First-principles data

According to LAK on r2SCAN geometries, an O atom (bonded to 1 In and 2 Ga; 3.16 Å from the defect) at interstitial H (charge +1; as a hydroxyl; nearest metals In at 2.3 Å, In at 2.6 Å, In at 2.7 Å, In at 2.7 Å and Ga at 3.0 Å) in indium gallium oxide (amorphous, 2 In per 1 Ga) (remark: such values missed their lab check; a learned potential made the glass) has a quadrupole coupling C_Q of ¹⁷O of -3.73 MHz.
At the HSE06 on r2SCAN geometries level, an O atom (bonded to 3 Ga; 3.97 Å from the defect) at an O vacancy with one H 3.5 Å away (charge -1; as H on metal; the missing O was bonded to 2 Ga and 1 Zn; the metals nearest to the vacant site are Ga at 1.3 Å, Ga at 1.8 Å, Zn at 2.1 Å, Ga at 3.2 Å and Ga at 3.5 Å) in gallium zinc oxide (amorphous, 2 Ga per 1 Zn) (remark: such values missed their lab check; a learned potential made the glass; metals trap two of the electrons) shows a quadrupole coupling C_Q of ¹⁷O of 6.05 MHz.
According to r2SCAN with semicore states, an O atom (bonded to 3 Ga at 1.82 to 2.01 Å) in amorphous Ga-Zn oxide (Ga:Zn = 5:1) (defect-free, quenched sample 3) (remark: such values missed their lab check; a learned potential made the glass) has a quadrupole coupling C_Q of ¹⁷O of 6.85 MHz.
According to DFT-r2SCAN, an O atom (bonded to 2 Ga and 1 Zn; 3.49 Å from the defect) at an O vacancy holding one H (charge +1; as H on metal; the missing O was bonded to 1 Ga and 2 Zn; nearest metals Zn at 1.7 Å, Zn at 2.0 Å, Ga at 2.9 Å, Ga at 3.0 Å and Ga at 3.4 Å) in gallium zinc oxide (amorphous, 1 Ga per 1 Zn) (remark: such values missed their lab check; a learned potential made the glass) has a quadrupole coupling C_Q of ¹⁷O of 4.62 MHz and a field-gradient asymmetry η of 0.77.
According to DFT-r2SCAN, an O atom (bonded to 2 In and 2 Ga; 2.71 Å from the defect) at an O vacancy holding two H (charge 0; as two H on metals; the missing O was bonded to 2 In, 1 Ga and 1 Zn; nearest metals Zn at 1.7 Å, Ga at 2.0 Å, In at 2.8 Å, In at 2.8 Å and In at 3.2 Å) in amorphous indium gallium zinc oxide with an atomic ratio of In:Ga:Zn = 3:2:1 (remark: such values missed their lab check; a learned potential made the glass; includes a lasting rearrangement of the glass) has a quadrupole coupling C_Q of ¹⁷O of 3.97 MHz and a field-gradient asymmetry η of 0.64.
At the LAK on r2SCAN geometries level, an O atom (bonded to 3 In and 1 Zn at 2.03 to 2.26 Å) in amorphous indium gallium zinc oxide with an atomic ratio of In:Ga:Zn = 3:1:1 (quenched structure 6, no defects) (remark: such values missed their lab check; a learned potential made the glass) shows a quadrupole coupling C_Q of ¹⁷O of 2.38 MHz.
At the HSE06 on r2SCAN geometries level, an O atom (bonded to 1 In and 2 Zn; 3.57 Å from the defect) at an O vacancy (charge +2; the missing O was bonded to 3 In and 1 Zn; nearest metals Zn at 2.1 Å, In at 2.4 Å, In at 2.5 Å, In at 2.6 Å and In at 3.1 Å) in indium zinc oxide (amorphous, 5 In per 1 Zn) (remark: such values missed their lab check; a learned potential made the glass) shows a quadrupole coupling C_Q of ¹⁷O of -3.62 MHz.
At the LAK on r2SCAN geometries level, an O atom (bonded to 2 In and 1 Ga at 1.79 to 2.17 Å) in indium gallium oxide (amorphous, 1 In per 1 Ga) (quenched structure 6, no defects) (remark: such values missed their lab check; a learned potential made the glass) shows a quadrupole coupling C_Q of ¹⁷O of 4.97 MHz.